compound & symmetry & case & theory & remark & result \\
\hline
Ag$_2$VAsO$_6$ & P-1 & Pb$_{\mathrm{Ag}}$ (3-fold site), 1 in 8 & HSE06 & - & calculated largest gap near E$_F$ 1.402 eV; calculated highest occupied to lowest unoccupied eigenvalue gap 0.844 eV; total magnetic moment per cell 1 μB; highest spin moment of any atom 0.692 μB \\
CrRh$_6$Ga & P4/mmm & neutral Ga$_{\mathrm{Cr}}$, 32-atom cell & PBEsol+DMFT & - & maximum dynamically screened moment of a d shell in the paramagnetic state 0.971 μB; max. instantaneous d moment 2.363 μB \\
MnAl (manganese aluminum) & Pm-3m & As$_{\mathrm{Al}}$, 1 in 16 & PET-OMat-S (machine-learned potential) & - & ΔE$_{sub}$ 0.71 eV \\
Mo$_2$Co$_3$Rh$_3$ & Pm & - & PBEsol+DMFT & - & maximum dynamically screened moment of a d shell in the paramagnetic state 0.362 μB; max. instantaneous d moment 1.783 μB; quasiparticle mass renormalisation 1.480 \\
Y$_2$Sc$_4$InN$_7$ & C2/m & neutral V$_{\mathrm{Y}}$, 42-atom cell & r²SCAN & - & average displacement of first-nearest-neighbor atoms away from the defect site 0.127 Å; largest displacement of a host atom 0.136 Å \\
Zr$_4$NiPd$_3$Bi$_4$ & Fmm2 & - & vdW-DF2 & doubtful: it includes the strain energy of another functional's geometry & mixing energy relative to ZrNiBi and ZrPdBi in the Pmma structure 11.78 meV/atom \\
Zr5InPb3 & P63/mcm & Mo substituting for Zr (7-fold site), 1 in 20 & LDA & - & D(E) averaged from about 0.4 eV below to about 0.4 eV above E$_F$ 0.676 states/eV per atom \\
Mo$_2$C (dimolybdenum carbide) & P-31m & Pb$_{\mathrm{Mo}}$, 1 in 18 & vdW-DF3-opt2 & - & D(E) averaged from about 0.4 eV below to about 0.4 eV above E$_F$ 0.609 states/eV per atom \\